Calculated properties

- amorphous SiO2 with 4.1 OH per nm², HfCl4 adsorbed on a full inhibitor layer of butyltrihydroxysilane (bound by Si(nBu)(OH)3 + H* → SiC4H11O2* + H2O; 2.8 per nm²), less one molecule per cell,, 1.45 nm² cell: ωB97M-V//r2SCAN+rVV10 (remark: not checked against measurements; one patch of a glass that a learned potential made; the slab has a lower form) E_ads of the molecule (negative = bound) -1.77 eV
- clean W(110) surface, MoF6 adsorbed on a full inhibitor layer of acetylacetone (enol) (bound by Hacac → C5H7O2* + ½ H2; 2.7 per nm²), less one molecule per cell,, 1.48 nm² cell: r2SCAN+rVV10 (remark: not checked against measurements) E_ads of the molecule (negative = bound) -3.96 eV
- amorphous HfO2 film surface with an areal OH density of 6.7/nm², bis(2,4-dimethylpentadienyl)ruthenium adsorbed, 1.19 nm² cell: ωB97M-V//r2SCAN+rVV10 (remark: not checked against measurements; one patch of a glass that a learned potential made) E_ads of the molecule (negative = bound) -1.64 eV
- model native oxide of W: a-WO3, 4.1 OH nm⁻², MoOF4 adsorbed, 1.46 nm² cell: rev-vdW-DF2//r2SCAN+rVV10 (remark: not checked against measurements; one patch of a glass that a learned potential made) E_ads of the molecule (negative = bound) -0.80 eV
- a-Si3N4 slab terminated by NH2 (4.3 nm⁻²) and NH (4.3 nm⁻²), (1,3-cyclohexadiene)(p-cymene)ruthenium adsorbed on a full inhibitor layer of acetylacetone (enol) (bound by Hacac + NH2* → C5H7O2* + NH3; 3.4 per nm²), less one molecule per cell,, 1.16 nm² cell: rev-vdW-DF2//r2SCAN+rVV10 (remark: not checked against measurements; crowded by its periodic images; one patch of a glass that a learned potential made; the slab has a lower form) E_ads of the molecule (negative = bound) -0.74 eV
- clean Cu(111) surface, tricarbonyl(cycloheptatriene)molybdenum adsorbed, 0.88 nm² cell: RPBE//r2SCAN+rVV10 (remark: not checked against measurements; the adsorbed molecule has a nearly broken bond) E_ads of the molecule (negative = bound) 1.46 eV
- bare Co(0001), MoCl5 adsorbed on a full inhibitor layer of (dimethylamino)trimethylsilane (bound by SiMe3(NMe2) → SiC5H14N* + ½ H2; 2.0 per nm²), 1.47 nm² cell: r2SCAN+rVV10 (remark: not checked against measurements; the inhibitors move aside, over an unknown barrier) E_ads of the molecule (negative = bound) -4.65 eV
- amorphous Al2O3 film surface with an areal OH density of 7.2/nm², GeH4 adsorbed, 1.11 nm² cell: rev-vdW-DF2//r2SCAN+rVV10 (remark: not checked against measurements; includes a surface proton's move; one patch of a glass that a learned potential made; the slab has a lower form) E_ads of the molecule (negative = bound) -0.33 eV
- bare Ru(0001), tricarbonyl(trimethylenemethane)ruthenium adsorbed on a full inhibitor layer of acetylacetone (enol) (bound by Hacac → C5H7O2* + ½ H2; 2.5 per nm²), less one molecule per cell,, 1.57 nm² cell: rev-vdW-DF2//r2SCAN+rVV10 (remark: not checked against measurements; it binds more strongly between the inhibitors) E_ads of the molecule (negative = bound) -0.64 eV
- bare C54-TiSi2(001), tetrakis(dimethylamido)hafnium adsorbed on a full inhibitor layer of bis(dimethylamino)dimethylsilane (bound by SiMe2(NMe2)2 → SiC4H12N* + C2H6N*; 1.3 per nm²), 1.57 nm² cell: rev-vdW-DF2//r2SCAN+rVV10 (remark: not checked against measurements; the slab has a lower form) E_ads of the molecule (negative = bound) -0.61 eV
- bare TiN(100), chlorotrimethylsilane adsorbed, 1.16 nm² cell: r2SCAN+rVV10 (remark: not checked against measurements; its electronic state is in doubt) E_ads of the molecule (negative = bound) -0.71 eV
- pristine TiC(100), butanethiol adsorbed, 1.21 nm² cell: optB88-vdW//r2SCAN+rVV10 (remark: not checked against measurements) E_ads of the molecule (negative = bound) -1.07 eV
- Si(100)-(2×1), with one H on each dimer atom, carrying the product of Si-H* + MoCl5 → Si-MoCl4* + HCl, H2 adsorbed, 1.18 nm² cell: r2SCAN+rVV10 (remark: not checked against measurements) E_ads of the molecule (negative = bound) -0.03 eV
- clean Mo(110) surface, Mo(C6H6)2 adsorbed, 1.12 nm² cell: r2SCAN+rVV10 (remark: a structure isn't fully relaxed; crowded by its periodic images; the adsorbed molecule has a nearly broken bond) E_ads of the molecule (negative = bound) -4.48 eV
- hydroxylated ZrO2(-111) in the monoclinic phase, with 4.5 bridging OH/nm², tetrakis(dimethylamido)hafnium adsorbed on a full inhibitor layer of aniline (bound by aniline + OH* → C6H6N* + H2O; 2.3 per nm²), less one molecule per cell,, 1.33 nm² cell: ωB97M-V//r2SCAN+rVV10 (remark: not checked against measurements) E_ads of the molecule (negative = bound) -1.27 eV
- Cu2O(100) with 5.6 bridging OH per nm² (a model of copper's native oxide), MoOCl4 adsorbed, 1.43 nm² cell: rev-vdW-DF2//r2SCAN+rVV10 (remark: not checked against measurements; an electron probably moves on adsorption) E_ads of the molecule (negative = bound) -2.07 eV